surface reaction cyclo[C(CHCH$_3$)CHCHCHCHCH](ads) → cyclo[C(CHCH$_2$)CHCHCHCHCH](ads) + H(ads) on Ru(10$\bar{1}$1) / optB88-vdW//rev-vdW-DF2 (remark: the same calculation in rev-vdW-DF2 missed its lab check) / activation energy (E$_a$) relative to the adsorbed reactant state 0.51 eV